First-principles data

Q: What does r2SCAN give for C solute at the Σ9(221)[1-10] STGB in fcc Ir (ground-state solute position, one solute per 0.89 nm² of boundary)?
A: The minimum C-Ir distance from the solute is 2.01 Å, the Bader charge of the carbon solute is -0.55 e and the carbon solute atomic volume from Voronoi analysis is 10.9 Å3.